1. ZrMoO4 (space group P2_1/c): SCAN density 5.99 g cm⁻³, DOS(E_F) 0.10 per eV per atom
2. HgGaGeI (space group Pmma): HSE06+D3 calculated energy band gap 1.05 eV
3. CsTa14Nb4W16S4 (space group P4/mmm): r2SCAN formation energy per atom -0.33 eV per atom
4. TmRh2Si (space group Cmcm): r2SCAN (remark: 4f moments left out) magnetic moment 0.00 μB per atom